{"formula": "cubic In2V2O7", "sg": "#227", "xc": "r2SCAN+U", "magnetic moment per atom [μB per atom]": 0.18}
{"formula": "Ni3Be2Si", "sg": "P-3m1", "xc": "GGA-PBEsol", "magnetic moment per atom [μB per atom]": 0.00}
{"formula": "orthorhombic Ag2SnTe2Se", "sg": "#36", "xc": "r²SCAN", "magnetic moment per atom [μB per atom]": 0.00}
{"formula": "rhombohedral Ba4Nb2WO12", "sg": "#160", "xc": "r²SCAN", "magnetic moment per atom [μB per atom]": 0.00}
{"formula": "hexagonal ThPtAl", "sg": "#189", "xc": "r²SCAN", "magnetic moment per atom [μB per atom]": 0.00}
{"formula": "tetragonal ordered Mg0.5Cd0.25Zn0.25S", "sg": "#121", "xc": "r²SCAN", "magnetic moment per atom [μB per atom]": 0.00}
{"formula": "double perovskite Ca2FeWO6", "xc": "r2SCAN+U", "magnetic moment per atom [μB per atom]": 0.00}
{"formula": "cubic BaSmAl4", "sg": "#216", "xc": "r²SCAN", "remark": "4f moments left out", "magnetic moment per atom [μB per atom]": 0.00}
{"formula": "Sr3CaO4", "sg": "I4/mmm", "xc": "r²SCAN", "magnetic moment per atom [μB per atom]": 0.00}
{"formula": "Ca2Pt6Si", "sg": "C2/m", "xc": "r²SCAN", "magnetic moment per atom [μB per atom]": 0.00}
{"formula": "tetragonal Ir2InGa2", "sg": "#129", "xc": "r²SCAN", "magnetic moment per atom [μB per atom]": 0.00}
{"formula": "IrSbTe", "sg": "P213", "xc": "r2SCAN+D4", "magnetic moment per atom [μB per atom]": 0.00}
{"formula": "Li3La5Ti6Nb2O26", "sg": "P2", "xc": "r2SCANh", "magnetic moment per atom [μB per atom]": 0.00}
{"formula": "rhombohedral In7Te10", "sg": "#155", "xc": "r²SCAN", "magnetic moment per atom [μB per atom]": 0.00}
{"formula": "orthorhombic Mg2InPN4", "sg": "#31", "xc": "HSE", "magnetic moment per atom [μB per atom]": 0.00}
{"formula": "cubic Sr2Ta2O7", "sg": "#227", "xc": "r²SCAN", "magnetic moment per atom [μB per atom]": 0.00}
{"formula": "tetragonal BaAl4", "sg": "#139", "xc": "r²SCAN", "magnetic moment per atom [μB per atom]": 0.00}
{"formula": "La2FeAlO6", "sg": "R-3", "xc": "r2SCAN+U", "magnetic moment per atom [μB per atom]": 0.00}
{"formula": "Zn6VO4(PO4)3", "sg": "P1", "xc": "r²SCAN", "magnetic moment per atom [μB per atom]": 0.00}
{"formula": "cubic V3InN", "sg": "#221", "xc": "r²SCAN", "magnetic moment per atom [μB per atom]": 0.00}
{"formula": "Al4GeO8", "sg": "C2/m", "xc": "PBE0", "magnetic moment per atom [μB per atom]": 0.00}
{"formula": "hexagonal Ca9Mg4Ni", "sg": "#194", "xc": "r²SCAN", "magnetic moment per atom [μB per atom]": 0.00}
{"formula": "Y3SiN", "sg": "Cmcm", "xc": "r²SCAN", "magnetic moment per atom [μB per atom]": 0.00}
{"formula": "hexagonal Ba3(BO3)As", "sg": "#194", "xc": "r2SCAN0", "magnetic moment per atom [μB per atom]": 0.00}